sodium plumbite (Pbcn) / HSE06 hybrid DFT / computed energy gap 3.35 eV
orthorhombic potassium cadmium fluoride / HSE06 hybrid DFT / computed energy gap 5.42 eV
copper magnesium telluride Cu2MgTe3 (P21/m) / HSE06 hybrid DFT / computed energy gap 0.00 eV
CoC34O4 (R-3m) / HSE06 hybrid DFT / computed energy gap 1.74 eV
LiInTeSe (Cc) / HSE06 hybrid DFT / computed energy gap 2.26 eV
Zr4Al3 intermetallic (P6/mmm) / r2SCAN meta-GGA / computed energy gap 0.00 eV; vs experimental value: band gap = 0 eV (metallic, no gap)
lead nickel molybdenum oxide PbNiMo2O8 (P-3m1) / HSE06 hybrid DFT / computed energy gap 4.47 eV
SrAg2GeSeS3 (P1) / HSE06 hybrid DFT / computed energy gap 1.25 eV